Computed values

Task: estimate the r2SCAN-D4/SMD//B3LYP-D4 result for the aqueous cleavage of the Si-H bond of SiH-H on an edge of a ten-atom cage cut from silicon and capped with H, as on a (100) face (a cluster model of silicon) by HF2⁻ (3 further explicit waters, etchant at 1 mol/L, associative path) (remark: this method missed its lab check).
Answer: Gibbs energy change ΔG for forming the prereaction complex from the separated reactants at 25 °C 29.5 kJ mol⁻¹, Gibbs free energy of the intermediate (adduct) relative to the separated reactants at 25 °C 55.0 kJ mol⁻¹, ΔG(TS2, Si–H cleavage + H transfer) vs. separated reactants at 25 °C 76.9 kJ mol⁻¹ and G_rel of the product complex (25 °C, reference: infinitely separated reactants) -39.3 kJ mol⁻¹

Q: What does r2SCAN+rVV10 with HSE06 band edges give for Ge on Se's site in 2H-WSe2 (P63/mmc) (in the growth that favours it most, with chemical potentials relative to the elements of 0 eV for Ge and -0.92 eV for Se) (remark: not checked against measurements)?
A: The formation energy E_f of the defect with charge 0 for a Fermi level at the top of the valence band is 2.24 eV, the formation energy E_f of the defect with charge -1 for a Fermi level at the top of the valence band is 2.72 eV, the formation energy E_f of the defect with charge -2 for a Fermi level at the top of the valence band is 3.84 eV and the defect formation energy at mid-gap is 1.97 eV.

Q: What does transition-state theory on r2SCAN+rVV10 give for the reaction C2H5S* → C2H4 + S* + H* at a full inhibitor layer of ethanethiol (bound by EtSH + OH* → C2H5S* + H2O; 4.5 per nm²) on amorphous Al2O3 with 7.2 OH/nm² (1.11 nm² cell) (remark: this method missed its lab check on layers' densities and losses; one patch of a glass that a learned potential made; the slab has a lower form; with estimated vibrations)?
A: The log10 of the forward Arrhenius prefactor in s⁻¹ at 250 °C is 13.5 and the log10 of the first-order rate constant of the forward reaction in s⁻¹ at 250 °C is -8.5.

Q: What does r2SCAN+rVV10 give for (Lu, Nb) co-doped monoclinic ZrO2 (P21/c) with 12.5% Lu and 12.5% Nb on the cation sites (stress-free, one quasi-random Zr24Lu4Nb4O64 cell)?
A: The effective coordination number of Lu is 6.7, the average bond length l_av of Lu is 2.217 Å, the effective coordination number of Zr is 6.7, the average bond length l_av of Zr is 2.141 Å, the effective coordination number of Nb is 6.4 and the average bond length l_av of Nb is 2.042 Å.

Task: estimate the HISS result for V_O defect in amorphous In-Ga-Zn oxide, In/Ga/Zn = 1/1/2 (mean over sites) (remark: a learned potential made the glass; not checked against measurements; in r2SCAN it would probably ionise first at most sites; a larger cell would probably lower r2SCAN's barrier at most sites).
Answer: lowest single-hop vacancy migration barrier, charge 0 2.09 eV

Q: What does LAK on r2SCAN geometries give for an O atom (bonded to 1 In and 3 Zn at 1.93 to 2.17 Å) in In-Zn-O in the amorphous phase (In:Zn at. ratio 1:1) (defect-free, quenched sample 3) (remark: such values missed their lab check; a learned potential made the glass; the sign means little, as η is near 1)?
A: The C_Q (e²qQ/h) of ¹⁷O is -2.60 MHz.

Task: estimate the PBEsol ΔSCF on HSE06 geometries result for a Si atom (bonded to 3 Si at 2.35 to 2.40 Å; 2.2 Å from the defect's centre; 4.6 Å into the Si from the interface) at a Si vacancy (charge -1; spin moment 1 μB; 4.8 Å into the Si from the interface) in a stack of SiO2 layer on the (110) surface of silicon (remark: atoms' shifts narrowly missed their lab check; one small model of the interface; the mean of any spin-split line; includes a move of the unpaired electrons, which photoemission may not show; the frozen core made Si's shifts 12% too large in test molecules).
Answer: ΔBE(Si 2p) vs. the interior mean of defect-free Si -0.75 eV

Q: What does r2SCAN+rVV10//rev-vdW-DF2 give for the reaction Ir(cod)(Cp)* → Ir(Cp)* + cod* on Ir(111) (cod: 1,5-cyclooctadiene) (remark: this method puts whole depositions too far uphill)?
A: The Δ_rE for separately adsorbed species is -2.41 eV.

Task: estimate the r2SCAN+rVV10 result for InMe3 adsorbed on bare Al(111) (coverage 0.91 per nm², intact) (remark: at best metastable, as a reacted form is lower in r2SCAN+rVV10).
Answer: shortest bond from adsorbate In to surface Al 3.16 Å and largest change in d(In–C) from the free to the adsorbed molecule 0.038 Å

Task: estimate the DFT-r2SCAN result for SnO2 (P42/mnm) with Zr on 6.25% of the Sn sites (1.7×10²¹ cm⁻³) (periodic array of neutral dopants, at the undoped r2SCAN lattice, no spin-orbit coupling) (remark: not checked against measurements).
Answer: dopant-induced VB edge shift (host-core reference) -0.005 eV, spectral weight P_Km(k) of the valence band edge state 100 %, projection of the VBM state onto Zr 0.0 %, host-core-aligned shift of the conduction band minimum (CBM) with doping 0.278 eV, unfolded spectral weight of the conduction band minimum 90 % and zirconium character of the conduction band edge 0.9 %

Task: estimate the DFT-r2SCAN result for an O atom (bonded to 3 In and 1 Zn; 2.91 Å from the defect) at an O vacancy holding one H (charge +1; as H on metal; the missing O was bonded to 2 In and 1 Zn; nearest metals In at 2.1 Å, In at 2.1 Å, Zn at 2.7 Å, Zn at 3.6 Å and Zn at 3.6 Å) in low-density amorphous InGaZnO4 (5.53 g/cm³) (remark: not checked against measurements; a learned potential made the glass; without the cell's charged background, about 0.2 eV higher per unit of positive charge; with the core hole its sign may differ).
Answer: O 1s binding energy shift without final-state effects, relative to the O average in the defect-free film -0.08 eV and initial-state chemical shift of the O 1s XPS binding energy from the same atom's defect-free value 0.12 eV

Task: estimate the optB88-vdW//r2SCAN+rVV10 result for the reaction MoOCl4 → MoOCl3* + Cl* at a full inhibitor layer of butanethiol (bound by BuSH → C4H9S* + ½ H2; 5.6 per nm²) on bare TiN(100) (1.78 nm² cell) (remark: not checked against measurements; from a constrained structure, not a true saddle; its electronic state is in doubt; the adsorbed precursor is ionized, so this holds only at about one per cell; the inhibitors move aside, over an unknown barrier; the reference layer relaxed to a lower form).
Answer: E_a from the adsorbed state 2.61 eV

Task: estimate the r2SCAN+rVV10 result for an orthorhombic (Pca2_1) Hf0.5Zr0.5O2(001) ferroelectric capacitor with W(110) electrodes at zero bias (8 cation planes thick, ordered alloy, bcc W strained to fit the film, abrupt single-domain model, polarization counted from cubic fluorite, with 1/6 O removed for each outermost cation at its top interface, polarized toward the top interface) (remark: not checked against measurements).
Answer: n-type Schottky barrier shift at the top interface with respect to the stoichiometric case -0.15 eV

Q: What does PBE0-D3(BJ)//ωB97X-D3(BJ) give for gaseous TiCp(OH)2⁻ (triplet, anion of: (cyclopentadienyl)dihydroxotitanium) (remark: the singlet is spin-contaminated, so the true gap may differ much; a ground state's spin is unsure)?
A: The E(singlet) − E(triplet) is 0.17 eV.

Q: What does r2SCAN+rVV10 with PBEsol's Born charges and ε∞ give for an anatase TiO2 supercell of 8 formula units with 1 Al substituting for Ti and 1 F for O (lowest arrangement found, stress-free, space group Cm, the ideal anatase cell's axes a ≤ b, single domain at 0 K and fixed strain) (remark: this method missed its lab check)?
A: The effective dielectric constant along the a axis over a ±1 MV/cm field range is 47.5, the field-induced polarization along a at 1 MV/cm (stiffer sense) is 4.11 μC/cm², the energy storage density at 1 MV/cm along the a axis, in the stiffer sense is 2.03 J/cm³, the electric-field-induced polarisation at 1 MV/cm along the softer of the ±a directions is 4.12 μC/cm² and the stored energy density at 1 MV/cm along a (softer field polarity) is 2.05 J/cm³.

Q: What does ωB97M-V/SMD//B3LYP-D4 give for F⁻-induced Si–Si bond scission in the silicon model cluster Si(SiH3)2(OH)–SiH3 in water (6 further explicit waters, etchant at 1 mol/L, associative path) (remark: this method missed its lab check; no saddle was found, so a constrained structure stands in for it)?
A: The relative electronic energy of TS2 (Si–Si scission, separated reactants = 0) is 8.0 kJ mol⁻¹.

Q: What does PBEsol ΔSCF on r2SCAN+rVV10 geometries give for a surface O atom (bonded to 3 Hf, and to Si of the adsorbate; 1.3 Å below the adsorbate-free surface's top heavy atom) beside intact adsorbed trisilylamine on hydroxylated (-111) face of monoclinic-phase HfO2 bearing 2.3 terminal and 2.3 bridging OH groups per square nanometer (coverage 0.76 per nm²) (remark: its lab check passed, but had no case like this)?
A: The O 1s core-level binding energy (CLBE, from the surface's pre-adsorption vacuum level, aligned to one measured peak) is 535.62 eV and the ΔBE(O 1s) vs. the substrate peak is 0.27 eV.

Q: What does DFT-r2SCAN give for H at a vacancy trap on the B sublattice of TiB2 (titanium diboride) (#191) (H next to 1 B)?
A: The lowest of the three local vibrational mode energies of H (host atoms fixed) is 76 meV, the H vibrational energy ħω (middle of three modes, frozen host lattice) is 119 meV and the highest vibrational mode energy ħω of H (host atoms fixed) is 197 meV.

Task: estimate the a collision-limit estimate on r2SCAN-D4//PBE0-D3(BJ) result for the gas-phase reaction SnCl3(OSiH3) → SnCl3 + OSiH3 (remark: not checked against measurements).
Answer: upper-bound log10 k(p→∞) at 200 °C, with k in s⁻¹ -19.6, upper-bound log10 k(p→∞) at 300 °C, with k in s⁻¹ -12.9 and upper-bound log10 k(p→∞) at 400 °C, with k in s⁻¹ -8.2

Task: estimate the rev-vdW-DF2 on r2SCAN+rVV10 geometries result for one HF molecule in amorphous SiBCN containing 8 atomic percent hydrogen (modeled as Si28B24N54C8H10) (remark: not checked against measurements; the glass is a bond-switching model; for the intact gas, which may also react with the glass).
Answer: insertion energy at the most favorable site (from the gas phase, negative when bound, median across 5 cells) -0.72 eV

Q: What does PBEsol on r2SCAN geometries give for an extra In atom in amorphous SiO2 (mean over cells' lowest sites) (remark: not checked against measurements; a learned potential made the glass; inside a band)?
A: The (3+/+) CTL above the VBM is -0.17 eV.

Q: What does DFT-r2SCAN give for a Zn atom (bonded to 3 O; to 4 O without the defect; 1.90 Å from the defect) at an O vacancy (charge 0; the missing O was bonded to 2 In and 2 Zn; nearest metals In at 1.5 Å, Zn at 1.9 Å, In at 2.6 Å, Zn at 3.0 Å and Zn at 3.0 Å) in In-Zn-O in the amorphous phase (In:Zn at. ratio 1:2) (remark: such values missed their lab check; a learned potential made the glass)?
A: The zinc-67 quadrupolar coupling C_Q is -20.6 MHz and the electric-field-gradient (EFG) asymmetry η is 0.60.

Q: What does ωB97M-V//ωB97X-D3(BJ) give for the gas-phase ion-pair formation e⁻ + Pt(MeCp)Me2 → PtMe2⁺ + MeCp⁻ + e⁻ (remark: not checked against measurements)?
A: The E_th (thermochemical, 0 K) is 9.04 eV.

Q: What does r2SCAN+rVV10 give for a top Al atom (originally bonded to 5 F) carrying 1 CO on α-AlF3(01-12) at its fivefold site (1.92 nm² cell)?
A: The Bader atomic charge of Al is 2.65 e, the sum of the Bader charges of the ligands is 0.03 e, the Δz(Al), outward positive is 0.12 Å, the shortest bond length between the Al atom and the surface is 1.78 Å and the number of remaining Al–surface bonds is 5.

Q: What does HSE06 (relaxed in HSE06) give for self-trapped holes (a peroxide at charge +2) in amorphous In-Ga oxide (In:Ga = 2:1) (on atoms within a few Å of an O site at the top of the valence band, originally bonded to In at 2.14 Å, In at 2.19 Å, In at 2.20 Å, In at 2.27 Å) (remark: a learned potential made the glass; not checked against measurements, and a related check on crystals missed; one site in one model)?
A: The effective correlation energy U is -0.77 eV.

Task: estimate the DFT-PBEsol result for W (Im-3m) (in tension along [211], other stresses relaxed) (remark: not checked against measurements).
Answer: engineering strain corresponding to the ideal tensile strength 15.8 %

Task: estimate the RPBE//rev-vdW-DF2 result for the reaction MoO2(acac)2(g) + 15/16 (CH3)3CNH2(g) → Mo(s) + 19/8 CH3CCC(CH3)O(g) + 15/16 CH3CN(g) + 29/8 H2O(g) (acac: acetylacetonate) (remark: this method missed its lab check, putting depositions too far uphill).
Answer: ZPE-uncorrected reaction energy (electronic energies only) 6.62 eV, reaction free energy at 200 °C with each gas at 1 bar 1.93 eV, reaction free energy at 300 °C with each gas at 1 bar 1.03 eV and reaction free energy at 400 °C with each gas at 1 bar 0.13 eV

Task: estimate the DFT-r2SCAN result for an O atom (bonded to 1 In and 2 Ga; to 2 In and 2 Ga without the defect; 3.02 Å from the defect) at an O vacancy holding one H (charge +1; as H on metal; the missing O was bonded to 2 In and 1 Ga; nearest metals Ga at 1.7 Å, In at 2.2 Å, In at 2.3 Å, Zn at 2.7 Å and Zn at 3.5 Å) in amorphous In-Ga-Zn oxide (In:Ga:Zn = 4:2:3) (remark: such values missed their lab check; a learned potential made the glass).
Answer: C_Q (e²qQ/h) of ¹⁷O 6.23 MHz and electric-field-gradient (EFG) asymmetry η 0.35

Q: What does RPBE//rev-vdW-DF2 give for the formation of MoO2(NH2)Br2* and H* from MoO2(NH3)Br2* on the Mo/N-terminated β-Mo2N(001) slab (remark: a much lower path may exist)?
A: The transition-state energy relative to the adsorbed reactant is 1.96 eV.

Task: estimate the rev-vdW-DF2 result for the bond-breaking step that turns adsorbed CHCCH into adsorbed CHCC plus hydrogen adatom on Co/Si-terminated CoSi2(110) (remark: not checked against measurements).
Answer: Δ_rE for separately adsorbed species 0.08 eV

Q: What does DFT-r2SCAN give for F at the Σ11 (113)[1-10] symmetric tilt grain boundary in fcc Cu (one solute atom per 0.85 nm²) (remark: only its sign was checked against measurements)?
A: The Rice-Wang strengthening energy per solute atom (positive = strengthening, negative = embrittling), solute left at its as-cleaved site is -1.61 eV and the areal change in separation energy caused by the solute, with no solute rearrangement to other sites on the fracture surface is -0.30 J/m2.

Q: What does r2SCAN+rVV10 give for HBr-adsorbed bixbyite In2O3(111) (5.1 HBr/nm², initially bare) (1.78 nm² cell) (remark: a rebuilt layer, which a real surface needn't reach)?
A: The mean Bader charge before modification of surface In bonded to 1 Br of the added atoms is 1.90 e, the mean net atomic charge (Bader) after modification, surface In with 1 added Br neighbours is 1.91 e, the mean In–O back-bond length before modification, for back bonds that stay intact, surface In bonded to 1 of the added Br is 2.153 Å and the mean In–O back-bond length after modification, intact back bonds of surface In bonded to 1 added Br is 2.183 Å.